Simulation summary

- 5-layer stack of WSe2 in AbA CaC AbA CaC AcA stacking, sites lettered from the bottom, anions in capitals: HSE06 on r2SCAN+rVV10 geometries (remark: not checked against measurements) average electrostatic potential at the atoms of layer 2 relative to those of layer 1 (layers numbered from the bottom) 51.0 mV, average electrostatic potential at the atoms of layer 3 relative to those of layer 2 (layers numbered from the bottom) -43.5 mV, average electrostatic potential at the atoms of layer 4 relative to those of layer 3 (layers numbered from the bottom) 43.9 mV, average electrostatic potential at the atoms of layer 5 relative to those of layer 4 (layers numbered from the bottom) -7.2 mV
- bare TiN(100), ordered monolayer of the thiol C18H38S (R-SH → RS* + ½ H2, R = octadecyl), 3.2 molecules per nm², 2 per cell: optB88-vdW on rev-vdW-DF2 geometries (remark: not checked against measurements; noisy by about 0.05 eV) work function of the bare surface 3.20 eV
- an isolated pair of neutral Li and K atoms, lowest electronic state found, relative to the separate atoms: scalar-relativistic r2SCAN (remark: not checked against measurements) two-body interaction energy at 0.05 Å separation 11631.1 eV, two-body interaction energy at 0.07 Å separation 7419.6 eV, two-body interaction energy at 0.1 Å separation 4420.1 eV, two-body interaction energy at 0.125 Å separation 3124.6 eV, two-body interaction energy at 0.15 Å separation 2326.8 eV, two-body interaction energy at 0.2 Å separation 1431.8 eV
- SiMe3Cl adsorbed on α-cristobalite SiO2(101) with 4.9 Si-CH3 per nm², coverage 0.61 per nm², intact: r2SCAN+rVV10 (remark: not checked against measurements) ΔE_ads (negative means binding) -0.32 eV
- adsorbed C atom on the Rh(110) surface, 1.6 C atoms/nm², most stable site: RPBE on rescaled rev-vdW-DF2 geometries (remark: the same calculation in rev-vdW-DF2 missed its lab check on pure metals) chemisorption energy of C for μ_C = E(CH₄) − 2 E(H₂) (gas-phase references, negative if exothermic) 1.45 eV
- gas-phase reaction Ru(chd)(CO)2 + HOSiH2OSiH2OH → RuH(OSiH2OSiH2OH)(chd)(CO)2, second reactant: a molecular model of a pair of neighbouring silanols; surface modeled: silica; chd: 1,3-cyclohexadiene: r2SCAN-D4//ωB97X-D3(BJ) (remark: not checked against measurements; a proton relay through the neighboring OH wasn't searched, and can be far lower) ΔH‡(298 K) relative to separated reactants on the singlet surface 60.6 kJ mol⁻¹
- ZrO₂ (polar orthorhombic Pca2₁) doped with Sc on 6.25% of the cation sublattice and charge-balanced by vacancies on 1.56% of O sites, (001) film at 0% biaxial strain, one quasi-random Zr30Sc2O63 cell, uniform polarization reversal with the polar and spacer layers swapping roles: r2SCAN meta-GGA (remark: the same calculation in r2SCAN+rVV10 missed its lab check; real films switch at far lower fields) intrinsic coercive field from the maximum slope of the switching path, forward 8.1 MV/cm, E_c,int from the path's maximum slope, backward direction 6.5 MV/cm
- a-InZnO (In:Zn = 5:1), O atom (bonded to 3 In and 1 Zn; 3.91 Å from the defect) at interstitial H (charge -1; as H on metal; nearest metals In at 1.8 Å, In at 2.6 Å, In at 2.7 Å, In at 3.0 Å and In at 3.1 Å): LAK on r2SCAN geometries (remark: such values missed their lab check; a learned potential made the glass; usually not the lowest form at this charge) ¹⁷O quadrupole coupling C_Q (eQV_zz/h) -2.50 MHz
- gaseous SiFI3, 10 Pa in 100 Pa of N2: unimolecular rate theory on r2SCAN-D4//PBE0-D3(BJ) (remark: the same calculation in ωB97M-V missed its lab check on main-group rates) log10(k_max / s⁻¹) for total one-step unimolecular decomposition at 100 °C, with k_max an upper bound -21.9, log10(k_max / s⁻¹) for total one-step unimolecular decomposition at 200 °C, with k_max an upper bound -14.3, log10(k_max / s⁻¹) for total one-step unimolecular decomposition at 300 °C, with k_max an upper bound -9.5, log10(k_max / s⁻¹) for total one-step unimolecular decomposition at 400 °C, with k_max an upper bound -6.3, temperature giving an upper bound of 0.01 s⁻¹ on the total first-order rate constant for one-step unimolecular decomposition 610 °C
- Si₀.₅Ge₀.₅(100)-(2×1) with the single dangling bond of every dimer atom passivated by H, band of the bend of SiH bonded to two Ge and Si (mixed with the bend of SiH bonded to three Ge; 5 modes per cell), 1.2 nm² cell: r2SCAN+rVV10 (remark: one random arrangement of the alloy) ω_harm (lowest mode of the band) 605 cm-1, harmonic wavenumber of the highest mode in the band 622 cm-1
- the reaction Ta(CH3)3Cl2* + AlH3* → Ta(CH3)3Cl* + AlH3Cl* on Al-terminated Al3Ta(110): harmonic transition-state theory on rev-vdW-DF2 (remark: this method missed its lab check on barriers; an adsorbed state has a lower form, perhaps behind a barrier; a lower path, on which other bonds change too, may exist) log10 of the forward rate constant in s⁻¹ at 200 °C, per site at unit coverages 2.3, log10 of the forward rate constant in s⁻¹ at 300 °C, per site at unit coverages 4.0, log10 of the forward rate constant in s⁻¹ at 400 °C, per site at unit coverages 5.2
- a 5-atom Au cluster on Ir(111), lowest form found, unreacted with the surface: DFT (PBEsol) (remark: the same calculation in r2SCAN+rVV10 missed its lab check; a larger cell may hold a lower, longer shape) reaction energy for cluster(N) → cluster(N−1) + isolated adatom, all adsorbed 0.39 eV
- isolated neutral P–Fe diatomic system, lowest electronic state found, relative to the separate atoms: scalar-relativistic r2SCAN (remark: not checked against measurements) two-body interaction energy at 1.1 Å separation 34.40 eV, two-body interaction energy at 1.2 Å separation 21.12 eV, two-body interaction energy at 1.3 Å separation 12.42 eV, two-body interaction energy at 1.4 Å separation 6.617 eV, two-body interaction energy at 1.5 Å separation 2.902 eV, two-body interaction energy at 1.6 Å separation 0.587 eV
- monoclinic (P21/c) ZrO2 with La on 6.25% of the cation sites and Mo on 3.12% of the cation sites, stress-free, one quasi-random Zr29La2MoO64 cell: r2SCAN+rVV10 Bader charge of La (average) 2.14 e, Bader charge of Zr (average) 2.68 e, Bader charge of Mo (average) 2.84 e, Bader charge of O (average) -1.33 e
- K_Li defect at the (112̄0) 180° domain wall in R3c LiNbO₃, the Y wall, charge 0, defect at (0.25, 0.25, 0.25) of the non-polar parent's rhombohedral cell, one defect per 82 Å² of wall: LDA on r2SCAN+rVV10 geometries (remark: not checked against measurements) defect–wall interaction energy, with attraction counted as positive 0.136 eV, unsigned energy difference of the defect between the two domains 0.003 eV
- an adatom of Cr on free-standing monolayer 2H-MoTe2: rev-vdW-DF2 (remark: the same atoms are lower as another defect; not checked against measurements) neutral-state formation energy with body-centred cubic chromium as the reference phase 3.23 eV
- Cl on O's site in amorphous InGaZnO4 (cooled at 270 K/ps), at an O site originally bonded to Ga at 1.90 Å, Ga at 2.04 Å, In at 2.12 Å, In at 2.30 Å: HSE06 (relaxed in HSE06) (remark: a learned potential made the glass; not checked against measurements; one site in one model; includes a lasting rearrangement of the glass) reaction energy ΔE for V_O (charge 0) + ½Cl₂ → filled site (charge +1) with E_F at the conduction band minimum (negative if favourable) -1.50 eV, reaction energy ΔE for V_O (charge +2) + ½Cl₂ → filled site (charge +1) with E_F at the conduction band minimum (negative if favourable) -0.46 eV
- gas-phase dissociative ionization e⁻ + Ta(iPr)F4 → TaF4 + iPr⁺ + 2 e⁻: B2GP-PLYP-D3(BJ)//ωB97X-D3(BJ) (remark: not checked against measurements) thermodynamic threshold energy at 0 K 10.12 eV
- beta-silicon nitride (space group P6₃/m), P substituting for Si complexed with P substituting for Si, charge -1, spin 1/2, about C1 symmetry, nucleus: N with 3 Si at 1.72 to 1.74 Å, 3.04 Å from the atom with the most spin: PBEsol on HSE06 geometries (remark: this charge is never the stable one) isotropic hyperfine parameter A_iso of ¹⁴N 3.83 MHz, ¹⁴N anisotropic hyperfine constant b (A∥ = a + 2b) 1.73 MHz, C_Q(¹⁴N) -2.27 MHz, N↑ − N↓ in the atom's Voronoi cell 0.044 electrons
- gaseous Ge(OEt)⁻, triplet, anion of: ethoxogermanium: PBE0-D3(BJ)//ωB97X-D3(BJ) (remark: the singlet is spin-contaminated, so the true gap is probably about twice this) singlet energy relative to the triplet (without ZPE) 0.21 eV
- Si–Sn bond cleavage in SiH₃-SnH₃ (a cluster model of SiGeSn) by HF₂⁻ in aqueous solution, 3 further explicit waters, etchant at 1 mol/L, associative path: ωB97M-V/C-PCM//B3LYP-D4 (remark: this method missed its lab check) G(reactant complex) − G(separated reactants) at 25 °C 38.5 kJ mol⁻¹, Gibbs free energy of the first transition state (Si-F bond formation) relative to the separated reactants at 25 °C 53.3 kJ mol⁻¹, Gibbs free energy of the first intermediate (adduct) relative to the separated reactants at 25 °C 34.0 kJ mol⁻¹, ΔG of the second intermediate vs. separated reactants (bond broken, new group bound to the center, 25 °C) 38.2 kJ mol⁻¹, Gibbs free energy of intermediate 3 (bond cleaved, new group on the central atom) relative to the separated reactants at 25 °C 31.3 kJ mol⁻¹, free energy of the H-transfer transition state TS4 relative to the isolated reactants at 25 °C 37.5 kJ mol⁻¹
- the Ir-rich antiphase boundary on (1 0 0) with displacement vector 1/2[1 -1 1] in CsCl-type IrAl: RPBE (remark: not checked against measurements) areal energy of the APB, μ_Al equal to the energy per atom of elemental Al 4.006 J/m^2
- Si-terminated TiSi(210) (unit cell with b < c < a) with an adsorbed layer of NH₂, 0.97 nm² cell: rev-vdW-DF2 (remark: the surface itself rearranges; at best metastable in rev-vdW-DF2) surface work function at 14.4 adsorbates/nm² 2.01 eV, mean net charge per adsorbate from Bader analysis, coverage 14.4 per nm² -0.79 e
- the gas-phase dissociative ionization e⁻ + FCO → CF + O⁺ + 2 e⁻: B2GP-PLYP-D3(BJ)//ωB97X-D3(BJ) (remark: not checked against measurements) thermodynamic threshold energy at 0 K 20.50 eV